{"formula": "cubic CdY3N", "sg": "Pm-3m, #221", "xc": "HSE06", "mean density of states in a window of roughly ±0.2 eV centred on E_F [states/eV per atom]": 0.342, "Hill-averaged shear modulus G_H [GPa]": 67.98, "E_VRH [GPa]": 161.9, "c11 [GPa]": 169.4, "c12 [GPa]": 46.23, "c44 [GPa]": 72.61}